Computed values

1. triclinic In<sub>3</sub>Ga<sub>4</sub>As<sub>2</sub>Sb<sub>5</sub> (No. 1), neutral Sb vacancy defect (VSb) (site 4 of 5), pure-element reservoirs, 28-atom supercell: WC (remark: doubtful: it includes the strain energy of another functional's geometry) defect formation energy 2.32 eV
2. tetragonal Cs<sub>3</sub>FeBr<sub>5</sub> (No. 140), Ga substituting for Fe (GaFe), 1 out of 4: PBEsol net spin moment of the cell 11 μB, largest spin moment on one atom 3.176 μB
3. cubic Cu<sub>3</sub>AsS<sub>4</sub> (No. 215), vanadium substituting for As, 1 out of 4: PBEsol (remark: doubtful: the average over energy may be far from the value at the Fermi level itself, and can even change the other way) density of states within about 0.4 eV of the Fermi level 0.401 states/eV per atom
4. Sr5Ca3Ni4 (P1): HSE06 density of states within about 0.4 eV of the Fermi level 0.629 states/eV per atom
5. La2Pt3GaSi4 (P-4m2), neutral Si vacancy (site 1 of 3), 30-atom cell: r2SCAN density of states within about 0.4 eV of the Fermi level 0.364 states/eV per atom
6. hexagonal Ti<sub>3</sub>Rh<sub>2</sub>In<sub>3</sub> (No. 189), Nb substituting for Ti (NbTi), 1 out of 9: HSE06 substitution energy 0.91 eV
7. tetragonal Ba<sub>2</sub>MgCu<sub>3</sub>As<sub>4</sub> (No. 115), neutral As vacancy defect (VAs) (site 2 of 3), pure-element reservoirs, 30-atom supercell: r2SCAN defect formation energy 0.80 eV
8. LaCuS2 (P3m1), (11-20) surface, 12.1 Å film: PBEsol+D3(BJ) electron affinity 2.54 eV
9. AgGeTaO5 (C2/c), neutral Ge vacancy, 32-atom cell, from the pure elements: PBEsol defect formation energy 6.85 eV
10. orthorhombic ordered MgGe<sub>0.5</sub>Si<sub>0.5</sub>N<sub>2</sub> (No. 31), (110) surface, 8.4 Å thick film: HSE06 ionization potential 5.14 eV
11. monoclinic Bi<sub>8</sub>Se<sub>3</sub> (No. 12), Te substituting for Se (TeSe) (6-fold site), 1 out of 9: rVV10 substitution energy 0.39 eV
12. orthorhombic ordered WAl<sub>0.5</sub>In<sub>0.5</sub>O<sub>4</sub> (No. 47): PET-OMAD-S (machine-learned potential) volume 11.2 Å³ per atom
13. orthorhombic CrMnSb<sub>2</sub>O<sub>8</sub> (No. 65), (010) surface, 9.9 Å thick film: HSE06 (remark: not the ground state; doubtful: it includes the strain energy of another functional's geometry) surface energy 0.52 J/m²
14. orthorhombic Cs<sub>2</sub>PdH<sub>2</sub> (No. 58): PBEsol bulk modulus 12 GPa
15. orthorhombic Mg<sub>2</sub>CdSe<sub>2</sub>Te (No. 36): PBEsol energy of formation -0.89 eV per atom
16. In7GaTe2Se6 (Pm), Sb substituting for Se (site 6 of 6), 1 in 12: r2SCAN+D3(BJ) calculated widest gap near the Fermi level 0.265 eV, calculated gap between filled and empty levels 0.000 eV
17. cubic ZnSn<sub>2</sub> (No. 225), neutral H interstitial (H<sub>i</sub>), Sn-rich environment, 24 atoms per supercell: vdW-DF-cx (remark: doubtful: it includes the strain energy of another functional's geometry) defect formation energy 1.00 eV
18. tetragonal BaIn<sub>2</sub>Te<sub>4</sub> (No. 125), (101) surface, 13.6 Å thick film: HSE06 electron affinity 3.96 eV
19. triclinic ordered Cd<sub>0.6</sub>Hg<sub>0.4</sub>S<sub>0.2</sub>Te<sub>0.8</sub> (No. 1), (010) surface, 9.0 Å thick film: r2SCAN electron affinity 4.04 eV
20. AsP5, Sb substituting for P (site 2 of 5) in a sheet, 1 in 25: LDA (remark: doubtful) electron affinity 4.43 eV
21. trigonal Hf<sub>6</sub>CN (No. 163), Pb substituting for Hf (PbHf), 1 out of 24: optB88-vdW (remark: doubtful: it includes the strain energy of another functional's geometry) substitution energy 2.19 eV
22. NiAs-type PtSn (No. 194), Mn substituting for Pt (MnPt), x_Mn = 12.5%: r2SCAN density of states within about 0.4 eV of the Fermi level 0.396 states/eV per atom, spin polarisation near the Fermi level -6.61 %, net spin moment of the cell 3.56 μB, largest spin moment on one atom 3.819 μB
23. tetragonal Ta<sub>4</sub>NbTe<sub>4</sub> (No. 87): PBEsol elastic Debye temperature 226.3 K
24. hexagonal LaAu<sub>2</sub>In (No. 194): AM05 (remark: doubtful: it includes the strain energy of another functional's geometry) energy of formation -0.66 eV per atom